DFT results

According to ωB97M-V//ωB97X-D3(BJ), gaseous AlH3(NH3) (name: amminetrihydridoaluminium) has a weight of H-centered 1s orbitals in the vertical-ionization hole orbital of 71 %, a weight of Al-centered 3p orbitals in the vertical-ionization hole orbital of 26 % and an RMS radius of the orbital vacated by vertical ionization of 1.7 Å.
At the ωB97M-V//ωB97X-D3(BJ) level, gaseous AlH3(thf) (name: trihydrido(tetrahydrofuran)aluminium) shows a weight of H-centered 1s orbitals in the vertical-ionization hole orbital of 70 %, a weight of Al-centered 3p orbitals in the vertical-ionization hole orbital of 24 % and an RMS radius of the orbital vacated by vertical ionization of 1.7 Å.